Simulation summary

## gas-phase dissociative electron attachment e⁻ + SiCl(NMe2) → SiCl + NMe2⁻
ωB97M-V//ωB97X-D3(BJ) results
remark: not checked against measurements
minimum energy thermochemically required for the reaction at 0 K: 3.61 eV

## amorphous SiO₂ with a methylated surface, used as a model of SiOCH, having 2.8 Si-CH₃ and 1.4 OH per square nanometer, reaction O-H* + SiMe2(tBu)(NMe2) → O-SiMe2(tBu)* + HNMe2 (SiMe2(tBu)(NMe2) = (tert-butyl)(dimethylamino)dimethylsilane), supercell area of 1.45 nm²
r²SCAN+rVV10 results
remark: one patch of a glass that a learned potential made; the slab may have a lower form
product-state length of the newly formed Si–O bond: 1.66 Å

## the gas-phase reaction MoCl4(NMe2) → MoCl3(NMe2) + Cl
ωB97M-V//PBE0-D3(BJ) results
reaction enthalpy for bond cleavage at 298 K: 212.3 kJ mol⁻¹
reaction Gibbs energy, Δ_rG, at T = 298 K and p = 1 bar: 173 kJ mol⁻¹
reaction Gibbs energy, Δ_rG, at T = 500 K and p = 1 bar: 146 kJ mol⁻¹
reaction Gibbs energy, Δ_rG, at T = 700 K and p = 1 bar: 119 kJ mol⁻¹

## clean Cu(111) surface after uptake of 13.7 O atoms/nm², reaction H2O(g) → O(surface) + H2(g), cell area 0.66 nm²
RPBE//r²SCAN+rVV10 results
remark: r2SCAN+rVV10 missed its lab check; a rebuilt layer, which a real surface needn't reach
integral reaction energy at this coverage, averaged from zero coverage: 1.38 eV

## a-Ga-Zn-O (cation ratio Ga:Zn = 2:1), O atom (neighbours Ga at 1.83 Å (which has 3 O), Ga at 1.86 Å (4 O), Zn at 2.07 Å (4 O); 2.69 Å from the defect) at an O vacancy (charge +1; the missing O was bonded to 3 Ga; nearest metals Ga at 1.6 Å, Ga at 1.9 Å, Ga at 2.2 Å, Zn at 3.4 Å and Ga at 3.5 Å)
HSE06 on r²SCAN geometries results
remark: a learned potential made the glass; this form is never the stable one in HSE06
s-orbital spin population in the atom's PAW sphere: 0.005 electrons
on-site p spin magnetisation within the PAW radius: 0.074 electrons

## NH₂ on the hydroxylated (001) facet of monoclinic-phase HfO₂ bearing 7.6 bridging OH nm⁻², molecular adsorbate, areal density 0.95 nm⁻²
ωB97M-V//r²SCAN+rVV10 results
remark: not checked against measurements
adsorbate binding energy E_b (more negative = stronger binding): -0.91 eV

## low-density a-InGaZnO₄ (ρ = 5.53 g/cm³), Zn atom (neighbours O at 1.93, 1.96, 1.99 and 2.11 Å; H at 1.72 Å; nearest metal Ga at 2.67 Å; 1.72 Å from the defect) at interstitial H (charge 0; as H on metal; nearest metals Zn at 1.7 Å, Zn at 1.7 Å, Ga at 3.0 Å, Zn at 3.3 Å and In at 3.4 Å)
DFT (r2SCAN) results
remark: a learned potential made the glass; the structure isn't a minimum in HSE06; this form is never the stable one in HSE06
s-orbital spin population in the atom's PAW sphere: -0.009 electrons
on-site p spin magnetisation within the PAW radius: 0.002 electrons
spin-up minus spin-down d occupation in the atom's PAW sphere: 0.080 electrons

## reaction RuCp2* + O* → Ru(Cp)* + cyclo[CH(O)CHCHCHCH]* on Ru(0001) precovered with 5.0 O per nm², A = 1.59 nm²
harmonic transition-state theory on r²SCAN+rVV10//rev-vdW-DF2 results
remark: the same calculation in rev-vdW-DF2 missed its lab check on clean surfaces' barriers; a lower path, on which other bonds change too, may exist; the barrier may be too low, as DFT didn't follow the whole path; only an estimate, as no saddle converged; may be too fast, as any rise to the separated fragments isn't counted
log10 k_fwd (s⁻¹ per site, unit coverages) at 200 °C: -8.4
log10 k_fwd (s⁻¹ per site, unit coverages) at 300 °C: -4.7
log10 k_fwd (s⁻¹ per site, unit coverages) at 400 °C: -2.0